DFT results

BeZn₃S₄ (#160) by r²SCAN => energy relative to the P4̄3m phase 17.05 meV atom⁻¹